## Ba2Ca2BiTe2Br (I4/mmm)
SCAN+rVV10 results
remark: doubtful: the cell and its end members may not have kept one structure
ΔE_mix vs. I4/mmm Ba4BiTe2Br and I4/mmm Ca4BiTe2Br: 64.23 meV/atom